Simulation summary

| compound | case | theory | remark | deformation energy of the surface [eV] | deformation energy of the adsorbate [eV] | interaction energy of the deformed adsorbate and surface [eV] | nonlocal dispersion term of the adsorption energy [eV] |
|---|---|---|---|---|---|---|---|
| Si(nPr)(OMe)3 adsorbed on TiN(111), with a full layer of NH in the places of the next N | non-dissociative adsorption, θ = 0.68 nm⁻² | r²SCAN+rVV10 | an idealized termination | 0.04 | 0.01 | -0.81 | -0.56 |